DFT (r2SCAN) gives Cu4BP [P4/mmm] a formation enthalpy of 0.13 eV atom⁻¹.
vdW-DF2 predicts that Ga4Mo2Ti5Hf [C2/m] (remark: doubtful: it includes the strain energy of another functional's geometry) has a formation enthalpy of -0.23 eV atom⁻¹.
TM gives AlGaN2 [R3m] a formation enthalpy of -0.98 eV atom⁻¹.
PET-OMat-S (machine-learned potential) gives Al2In2P3Sb [Cm] a formation enthalpy of -0.32 eV atom⁻¹.
r2SCAN+D3(BJ) predicts that SnAl2ZnO6 [P-3m1] has a formation enthalpy of -2.39 eV atom⁻¹.
DFT (r2SCAN) predicts that ZnCuMg4 [I422] has a formation enthalpy of -0.09 eV atom⁻¹.
vdW-DF-C09 gives GaZnRhIr [F-43m] a formation enthalpy of -0.50 eV atom⁻¹.
SCAN+rVV10 predicts that InLa [Imma] (remark: doubtful: it includes the strain energy of another functional's geometry) has a formation enthalpy of -0.71 eV atom⁻¹.
hybrid DFT (HSE06) gives Pt3W2 [I4/mmm] a formation enthalpy of -0.27 eV atom⁻¹.
WC predicts that Ga2Zn2Y [I4/mmm] has a formation enthalpy of -0.45 eV atom⁻¹.
hybrid DFT (HSE06) gives HfZr2Pt3In3 [Amm2] a formation enthalpy of -0.95 eV atom⁻¹.
DFT (PBEsol) gives In2Ag6Ca3Sr [R3m] a formation enthalpy of -0.33 eV atom⁻¹.
DFT (r2SCAN) predicts that Sc2YAl2N5 [R-3m] has a formation enthalpy of -1.69 eV atom⁻¹.
DFT (r2SCAN) predicts that Al2CuLiS4 [I-4] has a formation enthalpy of -1.24 eV atom⁻¹.
r2SCAN+SOC predicts that Ru2VZr [P4/mmm] has a formation enthalpy of -0.41 eV atom⁻¹.
AM05 predicts that AuY2Ge [Amm2] has a formation enthalpy of -0.90 eV atom⁻¹.